Within HSE06 hybrid DFT, Ba2CaIn2Sb4 (barium calcium indium antimonide) [C2/m] is found to have a theoretical VBM–CBM gap of 0.00 eV. MgHg2SeTe2 [Cm] was studied in HISS+SOC, where its theoretical VBM–CBM gap equals 0.89 eV. Within HSE06 hybrid DFT, La5NiTe2 (lanthanum nickel telluride) [Pbam] is found to have a theoretical VBM–CBM gap of 0.00 eV. Within LAK, RhSb3Se3S5 [Cm] is found to have a theoretical VBM–CBM gap of 0.00 eV. Within r2SCAN+rVV10, Ta2VSi2 [P4/mbm] is found to have a theoretical VBM–CBM gap of 0.00 eV. The (100) surface plane of Sc3GeN [P4/mbm] (6.1 Å thick film) was studied in HSE06 hybrid DFT, where its theoretical VBM–CBM gap equals 0.00 eV. Within HSE06 hybrid DFT, the (10-10) surface of TaNbW4 [P-3m1] (11.7 Å film) is found to have a theoretical VBM–CBM gap of 0.00 eV. TbPo [Fm-3m] was studied in HISS, where its theoretical VBM–CBM gap equals 0.00 eV. Within HSE06 hybrid DFT, the (11-20) surface plane of Rb2NaMnH6 (rubidium sodium manganese hydride) [P-3m1] (8.9 Å thick film) is found to have a theoretical VBM–CBM gap of 1.54 eV. Within DFT (PBEsol), V5CrC4 (vanadium chromium carbide) [Cm] is found to have a theoretical VBM–CBM gap of 0.00 eV. Within HSE06 hybrid DFT, Zn2Cr3AlSe8 (zinc chromium aluminum selenide) [R-3m] is found to have a theoretical VBM–CBM gap of 1.39 eV. The (100) surface plane of BaCuAlSi2 (barium copper aluminum silicide) [I-4m2] (6.5 Å thick film) was studied in DFT (PBEsol), where its theoretical VBM–CBM gap equals 0.00 eV. The (100) surface plane of Ca3Pt2Au intermetallic [Cmmm] (9.8 Å thick film) was studied in v2-sregTM, where its theoretical VBM–CBM gap equals 0.00 eV. The (001) surface plane of Ir2Ni intermetallic [Immm] (11.7 Å thick film) was studied in DFT (PBEsol), where its theoretical VBM–CBM gap equals 0.00 eV. TaNb4Se2S2 [C2/m] was studied in r2SCAN meta-GGA, where its theoretical VBM–CBM gap equals 0.00 eV. RbAuS2 (rubidium gold sulfide) [P4/mbm] was studied in DD-r2SCANH, where its theoretical VBM–CBM gap equals 2.52 eV.